Simulation summary

Compound; Case; Method; Remark; Result
slab model of the tetragonal Hf₀.₅Zr₀.₅O₂ (001) surface (P42/nmc, free-standing, 6 cation layers); indices based on a 3.6 × 3.6 × 5.2 Å unit cell, layered Hf/Zr ordering, 1 adsorbed H₂O per face, 26 Å² surface cell; HSE06 on r2SCAN+rVV10 geometries; "not checked against measurements; the film left that phase as it relaxed, and what it became depends on the search"; "excess energy per surface area (mean of both faces, relative to the crystal and free H2O at 0 K) 0.172 J/m²; energy relative to the bulk monoclinic (P21/c) phase and free H2O at 0 K 170.3 meV per cation"
freestanding (101)-oriented ZrO₂ thin film 8 cation layers thick, cut from the ferroelectric orthorhombic Pca2_1 phase; polar c axis, 3 O replaced with F (2 F per O) on each face of a 37 Å² surface cell; PBEsol on r2SCAN+rVV10 geometries; "not checked against measurements; includes the effect of the field from its faces' net charge; it may have no barrier to the lower form; only metastable"; "excess energy per surface area (mean of both faces, relative to the crystal and free HF and H2O at 0 K) -0.711 J/m²; energy relative to the bulk monoclinic (P21/c) phase and free HF and H2O at 0 K -153.5 meV per cation; energy change from the bare film (per O replaced by 2 F, taking up HF and giving off H2O, negative if favorable) -1.925 eV"